Computed values

AgNi2Sn [P4/mmm] was studied in PBEsol (remark: without LO-TO splitting), where its maximum zone-center phonon frequency (no LO-TO splitting) equals 223 1/cm.

Within MACE-MPA-0 (machine-learned potential), Cd3HgSb4As2P2 [Cm, monoclinic] is found to have a transverse wave speed c_T in a polycrystalline solid of 0.994 km/s and a Debye temperature from elastic wave velocities of 111.4 K.

Ru5Rh3 [Amm2, orthorhombic] was studied in HSE06, where its average DOS within approximately ±0.2 eV of the Fermi level equals 0.753 states/eV per atom.

Within r²SCAN, Co2Si [P-62m] (remark: without LO-TO splitting) is found to have a maximum zone-center phonon frequency (no LO-TO splitting) of 525 1/cm.

Within r²SCAN+D3(BJ)-ATM, ScZn2BiO6 [R3, rhombohedral] is found to have a V/N of 11.6 A^3/atom.

AgCuSc2Se4 [I-42m] (+0.75% uniaxial strain along [001]) was studied in r²SCAN, where its mean strain normal to the load axis equals -0.290 %.

MoPt2Ni [P4/mmm, tetragonal] was studied in MACE-MPA-0 (machine-learned potential), where its wavenumber of the lowest-lying optical phonon at the Brillouin zone centre (negative if imaginary) equals 67.61 1/cm.

Within PBEsol+D3(BJ), BaSrAu2P2 [P-3m1] is found to have a ΔH_f of -0.95 eV per atom.

Au2As [Fm-3m, cubic] was studied in HSE06, where its V/N equals 20.2 A^3/atom.

Within r²SCAN0, YInSe2 [R-3m, rhombohedral] is found to have a calculated energy band gap of 2.08 eV.

Within HSEsol, ReGe [P2_13, cubic] is found to have an average DOS within approximately ±0.2 eV of the Fermi level of 0.495 states/eV per atom.

Zr2N2S [P-3m1] was studied in HSE06 (remark: doubtful: it includes the strain energy of another functional's geometry), where its ΔH_f equals -1.90 eV per atom.